Simulation summary

Compound  Space group  Method  Result  expt.
ordered In₁.₅Ga₀.₅O₃  R3̄  r2SCAN  density 6.93 g/cm³; energy above competing phases 19 meV/atom; cohesive energy 4.57 eV/atom  -
Sr₂HoSbO₆  Fm3̄m  r2SCAN  density 6.51 g/cm³; energy above competing phases 44 meV/atom  Sr2HoSbO6 (tetragonal): density = 6.69 g/cm³
FeSnF6  P-1  r2SCAN+U  density 4.36 g/cm³; energy above competing phases -47 meV/atom  -
Sr₃Cu₂Ge₃  Cmcm  r2SCAN  density 5.14 g/cm³; energy above competing phases 36 meV/atom; cohesive energy 3.60 eV/atom; states at Fermi level 0.54 per eV per atom  -
HgCd2O3  R-3m  r2SCAN  density 8.68 g/cm³; energy above competing phases 7 meV/atom; cohesive energy 2.83 eV/atom  -
CaCoOS  P6₃mc  r2SCAN+rVV10  density 3.72 g/cm³; energy above competing phases 2 meV/atom; cohesive energy 5.17 eV/atom  -
FeBi₂  I4/mcm  r2SCAN  density 10.98 g/cm³; energy above competing phases 360 meV/atom; cohesive energy 2.72 eV/atom; states at Fermi level 0.51 per eV per atom  -
CaAl₂Ge₂  P3̄m1  r2SCAN  density 3.70 g/cm³; energy above competing phases -119 meV/atom; cohesive energy 3.89 eV/atom; states at Fermi level 0.05 per eV per atom  -
SrAu2S2  I41/amd  r2SCAN  density 7.42 g/cm³; energy above competing phases 2 meV/atom; cohesive energy 3.96 eV/atom  -
KSmO2  R-3m  r2SCAN  density 5.38 g/cm³; energy above competing phases -130 meV/atom  density = 5.45 g/cm³ (α-NaFeO2 type, X-ray density)
CsHg(NO₃)Cl₂  P6₃/mmc  r2SCAN+rVV10  density 4.68 g/cm³; energy above competing phases -5 meV/atom; cohesive energy 3.22 eV/atom  -
Zr₃SnO₈  P2  r2SCAN  density 5.85 g/cm³; energy above competing phases 46 meV/atom; cohesive energy 6.82 eV/atom  -